Simulation summary

| compound | space group | system | theory | remark | ε(+1/-1) − E<sub>VBM</sub> at ΔV/V = -1.5% (hydrostatic) [eV] | ε(+1/-1) − E<sub>VBM</sub> at ΔV/V = +1.5% (hydrostatic) [eV] | (+1/-1) charge transition level above the VBM at -2% biaxial strain in the (001) plane [eV] | (+1/-1) charge transition level above the VBM at +2% biaxial strain in the (001) plane [eV] | (+1/-1) charge transition level above the VBM at -1% strain under uniaxial stress along [100] [eV] | (+1/-1) charge transition level above the VBM at +1% strain under uniaxial stress along [100] [eV] |
|---|---|---|---|---|---|---|---|---|---|---|
| monoclinic hafnium oxide | P2<sub>1</sub>/c | P substitutional on O (PO), in its lowest form at each charge | hybrid DFT (HSE06) | not checked against measurements | 3.478 | 3.516 | 3.635 | 3.405 | 3.495 | 3.491 |